Computed values

Crystal, Symmetry, System, observed, Theory, Remark, Result
strontium silver vanadium oxide SrAgVO4, "P2_1/m, no. 11", "neutral Sr vacancy defect, periodic cell with 28 atoms", -, DFT (r2SCAN), -, total spin magnetic moment of the cell 0.002 μB; largest single-site spin moment (m_max) 0.000 μB
gallium aluminum telluride Ga2AlTe4, "I-42m, no. 121", -, -, DFT-PBEsol, -, atomic volume 30.8 Å3/atom
ordered MnClBr0.5I0.5, "Cm, no. 8", "neutral Cl vacancy defect (site 1 of 2), 24-atom supercell, referenced to the pure elements", -, vdW-DF-cx, doubtful: it includes the strain energy of another functional's geometry, ΔE_f 3.86 eV
BaB6, Pm-3m, -, -, SG4, -, computed occupied-unoccupied gap 0.000 eV
yttrium iron platinum germanide Y2FePt3Ge4, "P-4m2, no. 115", "substitutional Pd on the Pt site (4-fold site), site fraction 1/12", -, DFT-PBEsol, -, density of states N(E) averaged over approximately E_F ± 0.4 eV 0.536 states/eV per atom
B-type Sc2O3, C2/m, "Ru substituting for Sc (site 2 of 3), 1 in 12", undoped Sc2O3 (Ia-3): band gap = 6.0 eV (approximate), MN15, -, computed largest gap near E_F 5.099 eV; computed occupied-unoccupied gap 5.099 eV; total spin magnetic moment of the cell 1 μB; largest single-site spin moment (m_max) 0.846 μB
Ba-Mg-Au compound BaMgAu, "P4/nmm, no. 129", -, -, r2SCAN-L, -, density of states N(E) averaged over approximately E_F ± 0.2 eV 0.725 states/eV per atom
SiO2, P6322, "H substituting for O (site 1 of 2), 1 in 24", "undoped SiO2 (amorphous, fused silica): band gap = 9.0 eV (298 K)", hybrid DFT (HSE06), -, computed largest gap near E_F 4.024 eV; computed occupied-unoccupied gap 2.343 eV; total spin magnetic moment of the cell 1 μB; largest single-site spin moment (m_max) 0.209 μB
CrIr, P4/mmm, "(110) surface, 5.6 Å film", -, DFT (r2SCAN), "doubtful: the run may have ended in a false, metastable or unconverged electronic or spin state", E_vac − E_F 5.03 eV
copper molybdenum selenide Cu2MoSe4, "I-42m, no. 121", "substitutional vanadium on the Mo site, site fraction 1/5", -, DFT (r2SCAN), doubtful: it includes the strain energy of another functional's geometry, energy of substitution -0.42 eV
ordered MgZr0.5Ti0.5O3, "P2_1/c, no. 14", -, -, MACE-MPA-0 (machine-learned potential), -, atomic volume 11.0 Å3/atom
Sc-Pd-Ni compound ScPd2Ni, "P4/mmm, no. 123", -, -, MS0, -, density of states N(E) averaged over approximately E_F ± 0.4 eV 0.522 states/eV per atom; spin polarization P close to the Fermi level -60.08 %; largest single-site spin moment (m_max) 0.601 μB